DFT results

Compound & Space group & Case & Theory & Result \\
\hline
BaFCl & P4/nmm & constrained to the BaFBr lattice & HSE06@PBE & calculated band gap 6.90 eV \\
TiSn$_{3}$S$_{6}$Se$_{2}$ & Cm & biaxially strained by -1.2% in the (001) plane & GGA-PBEsol & E$_{strain}$ 1.948 meV atom⁻¹; half-trace of the in-plane stress tensor (compression negative) -1.054 GPa \\
ordered NaTa$_{0.5}$Nb$_{0.5}$O$_{3}$ & R$\bar{3}$ & - & GGA-PBEsol & average volume per atom 11.8 Å³/atom \\
HfIr2TiO8 & Pm & at 8 GPa & rSCAN & electronic density of states near the Fermi level (within about 0.4 eV) 0.304 states/eV per atom \\